Calculated properties

Calculations on CH3C(O)O on Ir(111) with 9.7 preadsorbed O atoms per nm² (supercell area of 1.03 nm²) with rev-vdW-DF2 (remark: the layer rearranges into a higher form than its reference, and a lower one may exist; the search may have missed a lower arrangement of the layer) yield a d(O_ads–Ir_surf), shortest of 2.10 angstrom, a longest C–H bond in the adsorbed species of 1.10 angstrom, an intra-adsorbate C–C bond length of 1.50 angstrom and an adsorbate C–O bond length of 1.28 angstrom.